Simulation summary

- glassy InGaZnO4, O atom (bonded to 3 In and 1 Zn; to 2 In and 1 Zn without the defect; 3.86 Å from the defect) at an O vacancy (charge 0; the missing O was bonded to 2 Ga and 1 Zn; nearest metals In at 2.1 Å, Zn at 2.1 Å, Ga at 2.2 Å, Ga at 2.9 Å and In at 3.2 Å): r²SCAN (remark: such values missed their lab check; a learned potential made the glass) oxygen-17 quadrupolar coupling C_Q -2.54 MHz, asymmetry ηQ of the quadrupole coupling tensor 0.88
- a-InGaZnO (In:Ga:Zn = 5:1:6), O atom (bonded to 2 In and 2 Zn; 2.94 Å from the defect) at an O vacancy holding one H (charge -1; as H on metal; the missing O was bonded to 3 In; nearest metals In at 1.9 Å, In at 2.2 Å, In at 2.4 Å, In at 2.5 Å and Ga at 3.6 Å): LAK on r2SCAN geometries (remark: such values missed their lab check; a learned potential made the glass; it may ionize in a larger cell; metals trap two of the electrons, and in HSE06 such forms are almost never as stable as charge +1; includes a lasting rearrangement of the glass) oxygen-17 quadrupolar coupling C_Q -1.18 MHz
- a-InGaZnO (In:Ga:Zn = 2:1:2), O atom (neighbours Zn at 1.95 Å (which has 3 O), Zn at 1.99 Å (4 O), In at 2.07 Å (4 O); 2.84 Å from the defect) at an O vacancy holding one H (charge +1; as H on metal; the missing O was bonded to 1 In, 1 Ga and 2 Zn; nearest metals Zn at 2.0 Å, Zn at 2.0 Å, Ga at 2.2 Å, In at 2.9 Å and Zn at 3.1 Å): LAK on r2SCAN geometries (remark: such values missed their lab check; a learned potential made the glass; includes a lasting rearrangement of the glass) oxygen-17 quadrupolar coupling C_Q 2.00 MHz, asymmetry ηQ of the quadrupole coupling tensor 0.54
- a-InGaZnO (In:Ga:Zn = 2:1:1), O atom (bonded to 2 In and 1 Ga; 3.86 Å from the defect) at interstitial H (charge +1; as a hydroxyl; nearest metals Ga at 2.3 Å, Zn at 2.5 Å, In at 2.7 Å, Ga at 2.7 Å and Zn at 2.8 Å): HSE06 on r2SCAN geometries (remark: such values missed their lab check; a learned potential made the glass) oxygen-17 quadrupolar coupling C_Q 6.60 MHz
- amorphous indium gallium oxide with an atomic In:Ga ratio of 3:1, O atom (bonded to 3 In and 1 Ga; 3.02 Å from the defect) at an O vacancy (charge 0; the missing O was bonded to 3 In and 1 Ga; nearest metals In at 1.9 Å, In at 2.2 Å, In at 2.5 Å, Ga at 3.1 Å and Ga at 3.5 Å): r²SCAN (remark: such values missed their lab check; a learned potential made the glass; it may ionize in a larger cell; includes a lasting rearrangement of the glass) oxygen-17 quadrupolar coupling C_Q -2.86 MHz, asymmetry ηQ of the quadrupole coupling tensor 0.75
- glassy Ga2O3, O atom (bonded to 3 Ga; 3.35 Å from the defect) at an O vacancy (charge 0; the missing O was bonded to 3 Ga; nearest metals Ga at 1.5 Å, Ga at 1.6 Å, Ga at 2.5 Å, Ga at 3.3 Å and Ga at 3.3 Å): LAK on r2SCAN geometries (remark: such values missed their lab check; a learned potential made the glass) oxygen-17 quadrupolar coupling C_Q 5.79 MHz
- amorphous In-Ga-Zn oxide (In:Ga:Zn = 4:2:3), O atom (bonded to 2 In, 1 Ga and 1 Zn; 3.63 Å from the defect) at interstitial H (charge +1; as a hydroxyl; nearest metals Ga at 2.4 Å, In at 2.7 Å, Ga at 2.8 Å, In at 2.8 Å and In at 2.8 Å): HSE06 on r2SCAN geometries (remark: such values missed their lab check; a learned potential made the glass) oxygen-17 quadrupolar coupling C_Q 3.82 MHz
- amorphous indium gallium oxide with an atomic In:Ga ratio of 1:1, O atom (bonded to 3 In and 1 Ga; 3.68 Å from the defect) at an O vacancy (charge 0; the missing O was bonded to 3 Ga; nearest metals Ga at 1.5 Å, Ga at 1.7 Å, Ga at 2.5 Å, In at 3.0 Å and Ga at 3.3 Å): HSE06 on r2SCAN geometries (remark: such values missed their lab check; a learned potential made the glass) oxygen-17 quadrupolar coupling C_Q -2.00 MHz
- amorphous indium gallium oxide with an atomic In:Ga ratio of 1:2, O atom (bonded to 1 In and 2 Ga; 3.11 Å from the defect) at interstitial H (charge +1; as a hydroxyl; nearest metals Ga at 2.4 Å, Ga at 2.4 Å, Ga at 2.7 Å, Ga at 2.8 Å and Ga at 3.0 Å): HSE06 on r2SCAN geometries (remark: such values missed their lab check; a learned potential made the glass; includes a lasting rearrangement of the glass) oxygen-17 quadrupolar coupling C_Q 6.62 MHz
- a-InGaZnO (In:Ga:Zn = 3:1:2), O atom (bonded to 1 In and 3 Zn; 3.74 Å from the defect) at an O vacancy holding two H (charge +2; as one H on metal and a hydroxyl; the missing O was bonded to 2 In and 1 Ga; nearest metals In at 2.1 Å, In at 2.4 Å, Ga at 2.4 Å, Ga at 3.2 Å and Zn at 3.5 Å): r²SCAN (remark: such values missed their lab check; a learned potential made the glass) oxygen-17 quadrupolar coupling C_Q 2.93 MHz, asymmetry ηQ of the quadrupole coupling tensor 0.36
- glassy In2O3, O atom (bonded to 3 In; 2.59 Å from the defect) at an O vacancy holding one H (charge +1; as H on metal; the missing O was bonded to 4 In; nearest metals In at 2.0 Å, In at 2.1 Å, In at 2.4 Å, In at 2.4 Å and In at 3.7 Å): r²SCAN (remark: such values missed their lab check; a learned potential made the glass) oxygen-17 quadrupolar coupling C_Q 5.72 MHz, asymmetry ηQ of the quadrupole coupling tensor 0.38